DFT results

- Ta4N3 (I4/mmm), Nb diffusing interstitially, NaCl-derived structure with ordered structural vacancies: r²SCAN Bader charge of Nb (at the transition state) 0.55 e, magnetic moment of Nb (at the transition state) 0 μB, relaxation volume (at the transition state) 26.7 Å³, shortest Nb-N distance (at the transition state) 2.15 Å, shortest Nb-Ta distance (at the transition state) 2.30 Å